Simulation summary

[rVV10] Ni5AlSe2 (space group I4/mmm): volume = 15 A^3/atom